First-principles data

Ta4Mn7Si in P-3m1; DFT-r2SCAN (remark: the magnetic order is undecided); net moment: 0.09 μB per atom
Mn2IrPtAlSi in P21/m; DFT-r2SCAN; net moment: 1.32 μB per atom
Zn3Ti2N4 in Cm; DFT-r2SCAN; energy of formation: -0.92 eV per atom
HoCrO4 in P21/c; DFT-r2SCAN; density: 6.47 g/cm³; energy above competing phases: 64 meV/atom
rhombohedral Ca$_4$O$_6$Ru in R$\bar{3}$c, #167, (10$\bar{1}$1) slab; DFT-r2SCAN; surface energy: 1.25 J/m²
tetragonal Co$_2$KS$_2$ in I4/mmm, #139, (105) slab; DFT-r2SCAN; work function: 3.15 eV
orthorhombic GaLi$_3$P$_2$ in Cmce, #64; DD-RSH-CAM with spin-orbit coupling; calculated excess of the least direct gap over the band gap by DD-RSH-CAM: 0.00 eV
tetragonal Ba$_2$Nb$_2$O$_5$ in P4/mmm, #123; DFT-r2SCAN; calculated band gap: 0.00 eV
cubic AuTlZr in F$\bar{4}$3m, #216; DFT-r2SCAN; bulk modulus: 114 GPa
ZrTe in I41md, (103) surface; DFT-r2SCAN; surface energy: 1.13 J/m²
triclinic Ba$_4$Fe$_2$O$_{16}$Si$_3$Zn$_3$ in P1, #1; DFT-HSE06; calculated least direct gap: 3.68 eV
orthorhombic GaNO$_4$Sn in Pmn2$_1$, #31; r2SCAN+rVV10; net moment: 0.00 μB per atom
monoclinic N$_4$SiWZn in Pm, #6; DFT-r2SCAN; largest atomic moment: 0.15 μB; magnetisation: 0.01 T; size of the spin polarisation at Fermi level: 35 %; lead of parallel spins over the best other order: 11 meV per magnetic atom
orthorhombic O$_5$Sc$_2$Ti in Cmc2$_1$, #36; r2SCAN+U; energy of formation: -3.71 eV per atom
rhombohedral Hf$_2$Ta$_4$W$_7$ in R$\bar{3}$m, #166; BEEF-vdW; energy of formation: -0.06 eV per atom
PtS in R-3c; derived from DFT (r2SCAN); band gap of the r2SCAN run from which G0W0 starts: 1.02 eV
tetragonal niobium phosphide in I4$_1$md, #109; DFT-r2SCAN; energy of formation: -1.11 eV per atom
orthorhombic K$_2$NiP in Cmcm, #63, (100) slab; DFT-r2SCAN; work function: 1.56 eV
monoclinic BaO$_{20}$V$_8$ in P2, #3; r2SCAN+U; calculated band gap: 0.66 eV
trigonal Co$_2$Pt in P$\bar{3}$m1, #164, (0001) slab; DFT-r2SCAN; surface energy: 1.69 J/m²
Sr2Ga3Si4 in P21/m; DFT-r2SCAN; density: 4.18 g/cm³; energy above competing phases: 79 meV/atom; cohesive energy: 3.75 eV/atom; states at Fermi level: 0.12 per eV per atom
Ti3CrN in Pm-3m, double counting: fixed, bands: r2scan, kelvin: 600; r2SCAN+DMFT at 600 K with a fixed double counting, paramagnetic; paramagnet's gap by DMFT: 0.0 eV; paramagnet's largest lasting local moment along one axis by DMFT: 1.16 μB; largest instantaneous local moment along one axis by DMFT: 2.46 μB
La3Ru7 in R-3m; DFT-r2SCAN; density: 10.02 g/cm³; energy above competing phases: 92 meV/atom; cohesive energy: 5.64 eV/atom; states at Fermi level: 1.11 per eV per atom
Sc2SbTe3 in P21/m; r2SCAN+rVV10; volume: 30.1 Å³ per atom
monoclinic AlO$_5$RhZr in Cc, #9; DFT-r2SCAN; energy of formation: -2.67 eV per atom
tetragonal PSr$_4$Ta in P4/nmm, #129; DFT-r2SCAN; volume: 42.7 Å³ per atom
hexagonal rubidium auride in P6$_3$/mmc, #194, (0001) slab; DFT-r2SCAN; surface energy: 0.20 J/m²
orthorhombic N$_5$Ta$_2$V in Cmcm, #63; DFT-r2SCAN; calculated least direct gap: 0.88 eV
triclinic BaCoO$_7$P$_2$ in P$\bar{1}$, #2; r2SCAN+U; density: 4.26 g/cm³; energy above competing phases: -9 meV/atom
B19 WIr in Pmma, (011) surface; DFT-r2SCAN; surface energy: 3.08 J/m²
tetragonal F$_6$NO$_6$PZr$_2$ in I4$_1$md, #109; DFT-r2SCAN; volume: 21.6 Å³ per atom
rhombohedral AsLiMoS in R3m, #160; DFT-HSE06; calculated band gap: 1.44 eV